Computed values

Ge-I, P(Ge)-P(Ge) pair, lowest formation energy configuration for each q / DD-r2SCAN (remark: the pair may not be bound) / (+/0) level relative to the valence band maximum 0.28 eV / pressure coefficient of the (+1/0) charge transition level with respect to the valence band edge 15 meV/GPa / shift per unit pressure of the (+1/0) trap depth measured from the conduction band edge, E_C − E_T 33 meV/GPa
perovskite-type LaLuO3, Pnma structure fully optimized at 0 GPa, pseudocubic axes chosen so that a ≤ b ≤ c / LDA (remark: not checked against measurements) / mean metal–anion–metal bridging angle between octahedra 142.5 ° / largest departure of a unit-cell angle from 90° 1.7 °
amorphous InGaZnO4 of low density (5.53 g/cm³), O atom (bonded to 1 In, 1 Ga and 1 Zn; 3.02 Å from the defect) at interstitial H (charge -1; as a hydroxyl; nearest metals Ga at 2.3 Å, Zn at 2.4 Å, Zn at 2.7 Å, Ga at 2.8 Å and In at 2.9 Å) / r2SCAN (remark: not checked against measurements; a learned potential made the glass; metals trap two of the electrons, and in HSE06 such forms are almost never as stable as charge +1; without the cell's charged background, about 0.2 eV higher per unit of positive charge; with the core hole its sign may differ) / O 1s binding energy shift without final-state effects, relative to the O average in the defect-free film -0.01 eV / initial-state chemical shift of the O 1s XPS binding energy from the same atom's defect-free value 0.25 eV
bare CoSi2(111), ending in a Si-Co-Si trilayer, F atom (bonded to Si of the surface; one of 3 alike) of reacted ClF3 (split into Cl (on Si) and 3 × F (on Si)), coverage 0.91 per nm² / r2SCAN ΔSCF on r2SCAN+rVV10 geometries (remark: not checked against measurements; other products may be lower) / F 1s binding energy plus the adsorbate-free surface's work function, minus the mean 1s binding energy of the inequivalent F atoms bonded to Cl in gaseous ClF3 -2.87 eV / initial-state part of the F 1s shift (relative to F bonded to Cl in gaseous ClF3, the mean over its unlike such atoms, after adding the adsorbate-free surface's work function) -1.03 eV / final-state (screening) part of the F 1s shift (relative to F bonded to Cl in gaseous ClF3, the mean over its unlike such atoms, after adding the adsorbate-free surface's work function) -1.84 eV
Ca-substituted perovskite SrTiO3 (4 Ca on Sr sites per 8 formula units), single SQS, (111) film under 0% biaxial strain, space group P1, pseudocubic axes a ≤ b ≤ c / LDA (remark: not checked against measurements; the perovskite cell's tilts and polarity may come from its cation order; omits the quantum motion that keeps real SrTiO3 non-polar; includes local shifts around the defects) / site-averaged Ti polar displacement δ_a 0.000 angstrom / polar displacement parallel to b averaged over titanium sites 0.013 angstrom / mean Ti polar displacement along the c axis 0.129 angstrom
SiH2I* → SiH2* + I* on the Si-terminated NiSi2(111) surface / harmonic transition-state theory on RPBE//rev-vdW-DF2 (remark: no saddle, as the path falls straight to the products) / log10 of the rate constant of the forward reaction in s⁻¹ at 200 °C 6.1 / log10 of the rate constant of the forward reaction in s⁻¹ at 300 °C 7.2 / log10 of the rate constant of the forward reaction in s⁻¹ at 400 °C 7.9 / base-10 logarithm of the per-site reverse rate constant in s⁻¹ at 300 °C and unit coverages 6.7
vapor-phase conversion of TiF4 and SiH2Cl2 into TiClF3 and SiH2ClF by exchange of ligands / ωB97X-D3(BJ) / activation entropy at 298 K and 1 bar relative to the separated reactants on the singlet surface -157.9 J/(mol K) / zero-point energy correction to the activation enthalpy from separated reactants (singlet pathway) 3.9 kJ/mol
gas-phase reaction Si(CH3)3(OCH3) + SiF(OH)(OSiH3)2 → Si(CH3)3(OSiF(OSiH3)2) + CH3OH, second reactant: a molecular model of a silanol beside a fluoride; surface modeled: silica / transition-state theory with Eckart tunneling on r2SCAN-D4//ωB97X-D3(BJ) (remark: not checked against measurements) / log10(k_∞/cm³ molecule⁻¹ s⁻¹) at 100 °C -30.1 / log10(k_∞/cm³ molecule⁻¹ s⁻¹) at 200 °C -27.4 / log10(k_∞/cm³ molecule⁻¹ s⁻¹) at 300 °C -25.7 / log10(k_∞/cm³ molecule⁻¹ s⁻¹) at 400 °C -24.5
P21/c monoclinic HfO2 with 6.25% Gd and 3.12% Ce cation-site substitution and 1.56% compensating O-site vacancies, no applied stress, one SQS realization with cell contents Hf29Gd2CeO63 / r2SCAN (remark: not checked against measurements) / direction-averaged optical permittivity 4.59
O3 adsorbed on Ir(211) / RPBE//rev-vdW-DF2 (remark: the same calculation in rev-vdW-DF2 missed its lab check on binding energies; a stray imaginary mode, so a lower structure may lie near; some starts fell apart, so it may be short-lived) / adsorption free energy in the harmonic approximation at 200 °C and 10 Pa -1.81 eV / adsorption free energy in the harmonic approximation at 300 °C and 10 Pa -1.58 eV / adsorption free energy in the harmonic approximation at 400 °C and 10 Pa -1.36 eV
the reaction C2H4* → 2 CH2* on Co(0001) / r2SCAN+rVV10//rev-vdW-DF2 (remark: the same calculation in rev-vdW-DF2 missed its lab check) / energy barrier for the surface reaction from the adsorbed initial state 0.99 eV / TS energy vs. gas-phase reactant -0.34 eV
amorphous oxide with a metal composition of In:Ga:Zn = 1:1:4, O atom (neighbours Zn at 1.90 Å (which has 4 O), Zn at 1.90 Å (4 O), In at 2.10 Å (5 O)), quenched structure 1, no defects, broadening of 1 eV, energy axis shifted so the ZnO peak matches experiment / LAK with a full core hole on r2SCAN geometries (remark: such values missed their lab check; a learned potential made the glass) / oxygen K-edge photoabsorption onset (defined by σ reaching 0.25 Mb) 531.56 eV / absorption-weighted mean photon energy ⟨E⟩ at the O K edge from 528 to 548 eV 538.53 eV / O K-edge NEXAFS peak position (1st of 3) 532.9 eV / position of the 2nd of 3 oxygen K-edge absorption peaks 536.2 eV / hν at O K-edge XAS peak 3 of 3 546.5 eV
cubic Sc2O3 (Ia-3), C(i), growth conditions chosen to minimise the dopant's formation energy, C chemical potential 0 eV referenced to the element / r2SCAN with HSE06 band edges (remark: a lower state may be missing; an unsure finite-size correction; not checked against measurements) / E_f(q = +4, E_F = E_VBM) -5.72 eV
4H-SiC, V(Si), 4H polytype, charge -2, spin 1, on the quasi-cubic site of Si, about Cs symmetry, nucleus: C with 4 Si at 1.87 to 1.91 Å, 2.95 Å from the atom with the most spin, mean of 2 alike / HSE06 (remark: not fully relaxed) / carbon-13 contact hyperfine coupling 9.48 MHz / ¹³C anisotropic hyperfine parameter b (A∥ = a + 2b) 1.78 MHz / atomic spin population (Voronoi partitioning) 0.032 electrons / s contribution to the site's PAW-sphere spin magnetisation 0.003 electrons / l = 1 component of the spin population in the atom's PAW sphere 0.018 electrons
NiAl (Pm-3m), B at a vacancy trap on the Ni sublattice, B coordination: 8 Al + 6 Ni, vacancy E_f included, reference states: α-B (rhombohedral) and pure Ni / PBEsol on rescaled r2SCAN geometries (remark: not checked against measurements) / energy of solution ΔE_sol (ZPE not included) 2.67 eV
bare Rh(111), Br atom (bonded to 3 Rh of the surface; one of 3 alike) of reacted SiBr4 (split into BrSi (on Rh) and 3 × Br (on Rh)), coverage 1.01 per nm² / r2SCAN on r2SCAN+rVV10 geometries (remark: other products may be lower) / atoms-in-molecules (AIM) charge on Br in the ground state -0.27 e / net Bader charge of the core-ionized bromine atom, core-hole charge included 0.07 e / screening electrons gained by the adsorbate with the core hole (Bader count, which overstates charge transfer) 0.73 / spread of the Br 3d5/2 initial-state shifts across like atoms (highest minus lowest) 0.11 eV
amorphous In-Ga-Zn oxide (In:Ga:Zn = 1:1:2), O atom (bonded to 2 In, 1 Ga and 1 Zn; 3.72 Å from the defect) at an O vacancy (charge 0; the missing O was bonded to 1 In, 1 Ga and 2 Zn; nearest metals Zn at 1.8 Å, Ga at 2.1 Å, In at 2.5 Å, Zn at 2.6 Å and Zn at 2.9 Å) / HSE06 on r2SCAN geometries (remark: such values missed their lab check; a learned potential made the glass; the sign means little, as η is near 1) / electric quadrupole coupling constant C_Q of the O-17 nucleus -2.74 MHz
monoclinic ZrO2, V(O)-V(O) pair, charge -1, spin 1/2, on the O site with 4 Zr at a mean 2.21 Å and the O site with 4 Zr at a mean 2.21 Å, about Ci symmetry, nucleus: Zr with 7 O at 2.05 to 2.28 Å, 4.07 Å from the atom with the most spin, mean of 2 alike / DD-PBE0 on HSE06 geometries (remark: not checked against measurements) / quadrupole interaction constant eQV_zz/h for zirconium-91 -23.7 MHz
amorphous In-Ga oxide (In:Ga = 1:5), O atom (bonded to 3 Ga; 2.95 Å from the defect) at interstitial H (charge -1; as H on metal; nearest metals Ga at 1.5 Å, Ga at 2.5 Å, In at 2.5 Å, Ga at 3.0 Å and Ga at 3.2 Å) / r2SCAN (remark: such values missed their lab check; a learned potential made the glass; usually not the lowest form at this charge; includes a lasting rearrangement of the glass) / electric quadrupole coupling constant C_Q of the O-17 nucleus 5.50 MHz / η_Q 0.16
additional N atom in a-TaN, in one cell, at the most stable site, with nearby atoms Ta 2.07, Ta 2.08, Ta 2.10, Ta 2.16, Ta 2.23 Å away / r2SCAN (remark: a learned potential made the glass) / Bader effective charge of N -1.64 e / rough estimate of the partial volume of nitrogen 3.7 Å3 / largest displacement magnitude among host atoms (on Ta) 0.20 angstrom
monoclinic (P21/c) Hf0.5Zr0.5O2 with Ta on 6.25% of the cation sites and N on 3.12% of the anion sites, stress-free, one quasi-random Hf15Zr15Ta2O62N2 cell / r2SCAN+rVV10 (remark: not checked against measurements) / direction-averaged optical permittivity 4.89
Hf0.5Zr0.5O2 (polar orthorhombic Pca2₁) doped with Mg on 3.12% of the cation sublattice and charge-balanced by vacancies on 1.56% of O sites, Zr16Hf15MgO63 SQS supercell, one configuration, matched to the polar phase's (001) plane at -2% biaxial strain, own lowest-energy orientation / HSE06 on r2SCAN+rVV10 geometries (remark: not checked against measurements) / energy of the highest filled state with respect to the polar Pca2_1 film's, with the anions as the alignment reference -0.05 eV / conduction band minimum relative to that of the polar Pca21 film (aligned at the anions) -0.06 eV
InAl7N8 (Cm), Si(i), ordered compound, μ_i set to the pure elements / HSE06 (remark: a lower state may be missing; not converged with the cell's size; not checked against measurements) / E_f(q = +2, E_F = E_VBM) 1.14 eV / E_f(q = 0, E_F = E_VBM) 7.87 eV / E_f(q = -1, E_F = E_VBM) 11.36 eV / E_f(q = -2, E_F = E_VBM) 15.55 eV
reaction AlH(Me-amd)* → Al(Me-amd)* + H* on Al-terminated θ-CuAl2(001), Me-amd: N,N'-dimethylacetamidinate / RPBE//rev-vdW-DF2 (remark: the top lies below the separated reactants or products) / energy barrier for the surface reaction from the adsorbed initial state 0.25 eV
the reaction CH2N* → HCN* + H* on N-terminated ε-TaN(10-11) / harmonic transition-state theory on r2SCAN+rVV10//rev-vdW-DF2 (remark: the same calculation in rev-vdW-DF2 missed its lab check on barriers) / log10 of the rate constant of the forward reaction in s⁻¹ at 200 °C 7.3 / log10 of the rate constant of the forward reaction in s⁻¹ at 300 °C 8.4 / log10 of the rate constant of the forward reaction in s⁻¹ at 400 °C 9.2 / base-10 logarithm of the per-site reverse rate constant in s⁻¹ at 300 °C and unit coverages 0.8
RhAl (Pm-3m), interstitial C, most stable site, C next to 2 Al and 4 Rh, C taken from diamond / RPBE on rescaled r2SCAN geometries (remark: not checked against measurements) / energy of solution ΔE_sol (ZPE not included) 4.02 eV
dissociation step [As(OH)2(H2O)]⁺ = [As(OH)3] + H⁺ (aqueous) / PBE0-D3(BJ)/SMD//B3LYP-D4 with 12 explicit outer waters (remark: the same calculation in ωB97M-V/SMD missed its lab check; the method's mean absolute error on like measurements is 2.2 log units; a structure keeps a stray imaginary mode) / acid dissociation constant (pKa) at 25 °C -2.8
AlHBr* ⟶ AlBr* + H* at the Al-terminated (110) facet of γ-phase TiAl / harmonic transition-state theory on r2SCAN+rVV10//rev-vdW-DF2 (remark: the same calculation in rev-vdW-DF2 missed its lab check on barriers; no saddle was found on the path; the slab's lower magnetic state isn't used) / log10 of the rate constant of the forward reaction in s⁻¹ at 200 °C 12.6 / log10 of the rate constant of the forward reaction in s⁻¹ at 300 °C 12.8 / log10 of the rate constant of the forward reaction in s⁻¹ at 400 °C 13.0 / base-10 logarithm of the per-site reverse rate constant in s⁻¹ at 300 °C and unit coverages 7.8
MoF3Cl2 + F⁺ + 2e⁻ channel in the electron ionization of gas-phase MoF4Cl2 / r2SCAN-D4//ωB97X-D3(BJ) (remark: not checked against measurements) / thermochemical threshold E_th(0 K) 21.21 eV
SiOCH model surface of methylated a-SiO2 (2.8 Si-CH3/nm², 1.4 OH/nm²), reaction O-[C10H23Si]* + Ru(EtCp)2 → O-Ru(EtCp)* + [C10H23Si]EtCp (Ru(EtCp)2 = bis(ethylcyclopentadienyl)ruthenium) at a full inhibitor layer of (dimethylamino)dimethyl(octyl)silane (bound by SiMe2(nOct)(NMe2) + H* → SiC10H23* + C2H7N; 0.7 per nm²), lateral cell area 1.45 nm², under 10 Pa of gas / transition-state theory on r2SCAN+rVV10 (remark: not checked against measurements; a higher saddle may lie on the way; from a constrained structure, not a true saddle; one patch of a glass that a learned potential made; the slab may have a lower form; with estimated vibrations) / lg(A/s⁻¹) for the forward reaction of the adsorbed reactant, T = 250 °C 13.2 / log10 of the first-order rate constant for reaction of the adsorbed species, in s⁻¹, at 250 °C -21.1
H/Si0.5Ge0.5(100)-(2×1) with two H per dimer, one on each atom, O atom (in ClMoO2; bonded to Mo; one of 2 alike) of the adsorbed product of the step Si-H* + MoO2Cl2 → Si-MoO2Cl* + HCl, adsorbed at an areal density of 0.82/nm² / r2SCAN ΔSCF on r2SCAN+rVV10 geometries (remark: not checked against measurements; one random arrangement of the alloy; the product may have lower forms) / initial-state contribution to the oxygen 1s chemical shift from oxygen bonded to molybdenum in MoO2Cl2 vapour -0.87 eV
amorphous In-Ga-Zn oxide (In:Ga:Zn = 2:1:2), O atom (bonded to 1 In, 1 Ga and 2 Zn; 2.86 Å from the defect) at an O vacancy holding one H (charge -1; as H on metal; the missing O was bonded to 1 In, 1 Ga and 1 Zn; nearest metals Ga at 1.8 Å, Zn at 2.0 Å, In at 2.5 Å, Zn at 3.0 Å and Zn at 3.3 Å) / LAK on r2SCAN geometries (remark: such values missed their lab check; a learned potential made the glass; it may ionize in a larger cell; metals trap two of the electrons, and in HSE06 such forms are almost never as stable as charge +1; includes a lasting rearrangement of the glass) / electric quadrupole coupling constant C_Q of the O-17 nucleus -2.78 MHz